Simulation summary

4H-carborundum, iridium on the silicon site, 4H polytype, charge 0, spin 1/2, on the hexagonal site of Si, about Cs symmetry, nucleus: C with 3 Si at 1.86 to 1.90 Å and 1 Ir at 1.99 Å, 1.99 Å from the atom with the most spin, mean of 2 alike by HSE06 => smallest-magnitude principal value of the ¹³C hyperfine tensor 7.35 MHz, principal ¹³C hyperfine coupling constant of intermediate magnitude -7.56 MHz, ¹³C hyperfine principal value Azz (largest in magnitude) -8.36 MHz, part of the ¹³C hyperfine constant a_iso due to core-electron spin polarization -3.98 MHz